With VASP (PBEsol with hybrid band edges), we obtain for SnS grown at 275 °C (anion share 1) with Na at a doping level of 10^18.8 cm⁻³ (remark: an upper limit) a log10 of the compensating charge per cm³ of 12.
With VASP (PBEsol with hybrid band edges), we obtain for Cu2O grown at 1000 °C (anion share 1) with N at a doping level of 10^15 cm⁻³ a log10 of the compensating charge per cm³ of 19.6 and a supersaturation of -0.111 eV.
With HSE06 defect energies in mass action, we obtain for WS2 grown at 900 °C (anion share 0) with Nb at a doping level of 10^17 cm⁻³ (remark: an upper limit) a log10 of the compensating charge per cm³ of 12.
Calculations on SnO grown at 300 °C (anion share 1) with Na at a doping level of 10^18.8 cm⁻³ with our DFT code (r2SCAN) (remark: an upper limit) yield a log10 of the compensating charge per cm³ of 12.
With VASP (PBEsol with hybrid band edges), we obtain for CuGaO2:Mg ([Mg] = 10^18 cm⁻³, growth temperature 570 °C, anion share 1, Cu share 1) a log10 of the compensating charge per cm³ of 18.7.
Calculations on GeO2, doped with 10^18 cm⁻³ Al, grown at 900 °C with anion share 1 and 10^0 bar of hydrogen, annealed at 850 °C with our DFT code (r2SCAN) (remark: hydrogen from H2 or its compound with the anion, whichever gives it the lower chemical potential; an upper limit) yield a log10 of the compensating charge per cm³ of 12.
Calculations on Ga-doped Ge (10^20.02 cm⁻³) grown at 850 °C with our DFT code (r2SCAN) (remark: an upper limit) yield a log10 of the compensating charge per cm³ of 12.
With VASP (PBEsol), we obtain for WSe2, doped with 10^19.5 cm⁻³ Nb, grown at 1100 °C with anion share 0.85 (remark: an upper limit) a log10 of the compensating charge per cm³ of 12.
With VASP (PBEsol), we obtain for Si with 5% Ge, doped with 10^18.1 cm⁻³ Ga, grown at 650 °C with 10^−1 bar of hydrogen, annealed at 300 °C (remark: an upper limit) a log10 of the compensating charge per cm³ of 12.
Calculations on Ge, doped with 10^19.4 cm⁻³ Ga and 10^20 cm⁻³ Sn, grown at 610 °C with 10^0 bar of hydrogen with our DFT code (r2SCAN) (remark: an upper limit) yield a log10 of the compensating charge per cm³ of 12.
Calculations on WS2–MoS2 alloy (25% MoS2) doped with Nb to 10^20.62 cm⁻³, grown at 1000 °C, anion share 1 and a hydrogen partial pressure of 10^−4 bar, with a post-growth anneal at 675 °C with HSE06 defect energies with mass action (remark: hydrogen from H2 or its compound with the anion, whichever gives it the lower chemical potential; an upper limit) yield a log10 of the compensating charge per cm³ of 12.
Calculations on ZnTe grown at 420 °C (anion share 0.6) with Li at a doping level of 10^16.7 cm⁻³ with our DFT code (r2SCAN) (remark: an upper limit) yield a log10 of the compensating charge per cm³ of 12.
Calculations on a crystal of BAs with beryllium doping of 10^19.3 per cm³, thermally annealed at 750 °C following 750 °C growth at anion share 1 under hydrogen at 10^−2 bar with our DFT code (r2SCAN) (remark: an upper limit) yield a log10 of the compensating charge per cm³ of 12.
With HSE with exchange set by host (25% Si, 33% Ge), we obtain for Si with 5% Ge, doped with 10^19.23 cm⁻³ B, grown at 900 °C (remark: an upper limit) a log10 of the compensating charge per cm³ of 12.
Calculations on Si, doped with 10^19.1 cm⁻³ B, grown at 1000 °C with 10^−2.5 bar of hydrogen, annealed at 400 °C with VASP (PBEsol with hybrid band edges) (remark: an upper limit) yield a log10 of the compensating charge per cm³ of 12.
With VASP (PBEsol), we obtain for diamond (C), doped with 10^20.4 cm⁻³ B, grown at 1500 °C (remark: an upper limit) a log10 of the compensating charge per cm³ of 12.